With r2SCAN0, we obtain for Y2CN2O2 (P-3m1, no. 164) (+2.25% shear deformation between [11-20] and [1-100]) a theoretical band gap of 6.1 eV.
Calculations on AuZnGe (F-43m, no. 216) with DFT (r2SCAN) yield an average volume per atom of 19 Å³ per atom.
With MS-PBEl, we obtain for BaRhCoP2 (I-4m2, no. 119) an average volume per atom of 19 Å³ per atom.
With PET-OMat-S (machine-learned potential), we obtain for Sr4MgTe5 (I4/mmm) a Hill-averaged shear modulus GH of 20.38 GPa, an E_Hill of 50.75 GPa, an elastic constant C11 of 57.66 GPa, an elastic constant C12 of 27.16 GPa, an elastic constant C13 of 13.65 GPa and an elastic constant C33 of 74.49 GPa.
Calculations on InGaS2 (Pmn21) (-2.4% uniaxial strain along [010]) with DFT (r2SCAN) (remark: without LO-TO splitting) yield a top zone-centre optical mode of 379 1/cm.
Calculations on In2Al3As2Sb3 (R3m, no. 160) (-4.5% biaxial strain in (0001), no Poisson relaxation) with hybrid DFT (HSE06) (remark: without LO-TO splitting) yield a top zone-centre optical mode of 396 1/cm.
With PET-OMat-S (machine-learned potential), we obtain for Cd5S4Se (Cm, no. 8) (under uniaxial strain of +1.5% in the [010] direction) a strain-induced change in total energy of 0.941 meV atom⁻¹ and an axial stress under uniaxial loading (tensile positive) of 0.723 GPa.
With PET-OMat-S (machine-learned potential), we obtain for Zr4RhGa (I422) an average volume per atom of 20 Å³ per atom.